hydroxylated monoclinic HfO2(-111), with 2.3 terminal OH and 2.3 bridging OH per nm², surface O atom (bonded to 2 Hf, and to Hf of the adsorbate; 0.6 Å below the adsorbate-free surface's top heavy atom) beside the adsorbed product of the step O-H* + O-Hf(MeCp)2(OMe)* → (O)2Hf(MeCp)2* + MeOH (earlier: Hf(MeCp)2Me(OMe) binds at O-H and loses Me as CH4), coverage 0.76 per nm² | r2SCAN+rVV10 (remark: the product may have lower forms) | O-Hf bond length (min): 2.14 Å | d_max(O–Hf): 2.19 Å | surface–adsorbate O–Hf bond length: 2.03 Å